Computed values

Compound & Case & Theory & Remark & Result \\
\hline
unsupported 5-cation-layer Hf$_{0.5}$Zr$_{0.5}$O$_{2}$ (111) slab cleaved from the monoclinic P21/c phase & alternating Hf/Zr layers, coverage of 3 HCl per 49 Å² surface cell on each side & PBEsol on r2SCAN+rVV10 geometries & not checked against measurements & surface energy (mean of both faces, relative to the crystal and free HCl at 0 K) -0.01 J/m2; energy relative to the bulk monoclinic (P21/c) phase and free HCl at 0 K -3.3 meV per cation \\
unsupported (011) nanosheet comprising 12 cationic layers of orthorhombic Pbcn-ZrO$_{2}$ & hkl relative to a 5.0 Å × 5.6 Å × 5.2 Å cell, unpassivated & PBEsol on r2SCAN+rVV10 geometries & not checked against measurements; the Pbcn crystal isn't quite a minimum; it may have no barrier to the lower form; only metastable & surface energy (mean of both faces) 1.58 J/m2; energy relative to the bulk monoclinic (P21/c) phase 475.2 meV per cation \\
unsupported (011) nanosheet comprising 8 cationic layers of orthorhombic Pbcn-HfO$_{2}$ & planes indexed using lattice constants 4.9, 5.7, 5.2 Å, after adsorption of 2 H$_{2}$O on each face of the 38 Å² cell & PBEsol on r2SCAN+rVV10 geometries & the same calculation in r2SCAN+rVV10 missed its lab check & surface energy (mean of both faces, relative to the crystal and free H2O at 0 K) 0.33 J/m2; energy change from the bare film (per H2O taken up, negative if favorable) -1.618 eV \\
freestanding (110) film of cubic-phase CeO$_{2}$ (fluorite, space group Fm-3m) with a thickness of 8 cation layers & 1 × (2 N replacing 3 O) per surface in a 42 Å² cell & one-shot HSE06 on r2SCAN+rVV10 orbitals and geometries & not checked against measurements & surface energy (mean of both faces, relative to the crystal and free NH3 and H2O at 0 K) 2.99 J/m2; energy relative to the bulk cubic (fluorite, Fm-3m) phase and free NH3 and H2O at 0 K 971.2 meV per cation; energy change from the bare film (per 3 O replaced by 2 N, taking up NH3 and giving off H2O, negative if favorable) 4.748 eV; change in ionisation energy from the bare film (from the bulk band edge, mean of both faces) -0.67 eV \\